Ge9Sn (space group R3m, #160) by GFN1-xTB (tight binding) -> θD from elastic constants 273.5 K
ScBi2AlO6 (space group R3) by GGA-PBEsol -> θD from elastic constants 384.5 K
rock salt indium monophosphide by PET-OMAD-S (machine-learned potential) -> θD from elastic constants 307.1 K; vs measured: InP (zincblende, F-43m): Debye temperature = 321 K (300 K)
Ga4PAs2Sb (space group Amm2) by SevenNet-l3i5+D3(BJ) (machine-learned potential) -> θD from elastic constants 273.3 K
MoTi (space group Pm-3m, #221) by SevenNet-0 (machine-learned potential) -> θD from elastic constants 290.1 K
Bi2Ru (space group Pnnm, #58) by GGA-PBEsol -> θD from elastic constants 254.3 K
RuP2 (ruthenium diphosphide) (space group Pnnm, #58), on the lattice of RuAs2 by GGA-PBEsol -> θD from elastic constants 567.3 K
Al3PAsSb (space group Cm) by SevenNet-0 (machine-learned potential) -> θD from elastic constants 324.2 K
CTiV (space group R3m, #160) by GGA-PBE -> θD from elastic constants 432.9 K
Al2PAs (space group Cm) by GFN1-xTB (tight binding) -> θD from elastic constants 391.6 K
Na2TaNbO6 (space group P4/mmm) by MACE-MPA-0 (machine-learned potential) -> θD from elastic constants 608.2 K
Hf3N4Zr (space group Cmmm, #65) by GGA-PBEsol -> θD from elastic constants 533.1 K
Y2ScInN4 (space group I-4m2) by GGA-PBEsol -> θD from elastic constants 584.9 K
HfZrO4 (hafnium zirconate) (space group Pmmn, #59) by r²SCAN+D3(BJ)-ATM -> θD from elastic constants 434.0 K
MnPtSb (space group I-4m2, #119) by MACE-MPA-0 (machine-learned potential) (remark: not the ground state; doubtful) -> θD from elastic constants 230.5 K
AlAsB4N4 (space group Cm, #8) by GFN1-xTB (tight binding) -> θD from elastic constants 471.1 K